## RhO(OH) (P2_12_12_1, No. 19)
r²SCAN results
density ρ: 6.89 g/cm³
cohesive energy: 4.38 eV per atom

## Tl2Cu2HfTe4 (P42/mcm)
HSE06 results
calculated bandgap energy: 0.84 eV

## LiNiMnO4 (P-1, No. 2)
r²SCAN+U results
net magnetization: 0.00 μB per atom

## ErPt2Si (Pnma, No. 62)
PBE results
modulus of rigidity: 57.3 GPa
E: 153 GPa

## BaMgTe2 (Pnma, No. 62)
r²SCAN+rVV10 results
net magnetization: 0.00 μB per atom

## CaFe3Co2 (P6/mmm, No. 191)
r²SCAN results
volume per atom: 14.8 Å3/atom

## Cs2SbICl6 (Fm-3m, No. 225)
r²SCAN+rVV10 results
volume per atom: 36.7 Å3/atom

## Cs2La3YCl14 (P2_1/m, No. 11)
r²SCAN+rVV10 results
volume per atom: 30.2 Å3/atom

## Mg2ScCr3S8 (R-3m, No. 166)
r²SCAN results
net magnetization: 0.00 μB per atom

## MnO (P-6m2, No. 187)
r²SCAN+U results
density ρ: 5.35 g/cm³
energy relative to competing phases: 56 meV atom⁻¹
lab value: MnO (Fm-3m): density = 5.4 g/cm³ (298 K)

## Rb3FeO3 (P6_3/m, No. 176)
r²SCAN results
enthalpy of formation: -1.43 eV per atom

## Cs2KCrCl6 (Fm-3m, No. 225)
r²SCAN with spin-orbit coupling in second variation results
orbital moment m_L of the most magnetic atom calculated with r²SCAN: -0.019 Bohr magnetons

## NaAlP2 (I-4m2)
r²SCANh results
calculated minimum direct band gap: 0.23 eV
density ρ: 2.42 g/cm³
energy relative to competing phases: 281 meV atom⁻¹

## UNCl (R-3m, No. 166)
r²SCAN+rVV10 results
enthalpy of formation: -2.03 eV per atom

## kappa-phase Hf9Re4Co
r²SCAN results
−ΔE_rxn for F2 uptake: 10.06 eV per molecule
relative mass taken up as F2 in the first step: 17.3 %

## SrBiVO5 (P-1, No. 2)
r²SCAN results
calculated bandgap energy: 3.17 eV